{"formula": "β-SnF2", "sg": "P212121", "xc": "HSE06@PBE", "theoretical lowest direct bandgap [eV]": 4.875}
{"formula": "Mg2ZnO3", "sg": "P-3m1", "case": "-2% uniaxial strain along [0001]", "xc": "DFT (PBEsol)", "a [Å]": 3.010, "lattice constant c [Å]": 7.162, "theoretical density [g/cm3]": 4.787, "mean NN distance [Å]": 2.099, "shortest O–neighbor distance in the first coordination shell [Å]": 2.090, "maximum first-shell O–neighbour separation r_max [Å]": 2.129}